First-principles data

crystal & space group & theory & remark & formation enthalpy [eV/atom] \\
\hline
BaSrZn2 & R3m & GGA-PBEsol & - & -0.16 \\
LuAuOS & Cmme & GGA-PBEsol & - & -1.91 \\
CoPd3Au2Sn8 & Pm & r²SCAN & - & -0.25 \\
Ba2WCuO6 & I4/mmm & r²SCAN & - & -2.53 \\
TaNbO4 & Pmn21 & r²SCAN & - & -2.83 \\
Mn6CoNi3 & P4mm & SOGGA & doubtful: it includes the strain energy of another functional's geometry & 0.02 \\
CaLaCo4As4 & P4/mmm & GGA-PBEsol & - & -0.72 \\
Cu3In4Sn & P4mm & GGA-PBEsol & - & 0.08 \\
PbCa3S4 & Cmmm & GGA-PBEsol & - & -1.79 \\
HfSnO4 & P4/nmm & LAK & doubtful: it includes the strain energy of another functional's geometry & -2.76 \\
Hg2Mg3SSe4 & R3m & GGA-PBEsol & - & -0.81 \\
Zr2FeZn3 & P63/mmc & SOGGA11 & - & -0.20 \\
Pb3SnHgTe5 & R3m & HSE & - & -0.34 \\
V3Rh2 & C2/c & MACE-MPA-0 (machine-learned potential) & - & -0.24 \\
Bi3InS6 & R3m & rMS-RPBEl & doubtful: it includes the strain energy of another functional's geometry & -0.26 \\
La5Y3Sb8 & R-3m & DFT-LDA & doubtful: it includes the strain energy of another functional's geometry & -1.21 \\